formula  space group  case  method  electron affinity [eV]
monoclinic HfZrO₄  P2₁/c, No. 14  (001) surface plane, 8.0 Å film  PBE  2.95
monoclinic SnSSe  Pm, No. 6  two-dimensional crystal, 1 layer  r²SCAN+D3(BJ)  5.22
Al2AsP  P3m1  (11-20) surface, 7.8 Å film  LDA  4.15
rhombohedral Sb₂S₃  R-3m, No. 166  two-dimensional crystal, 1 layer  PBE+D3  5.13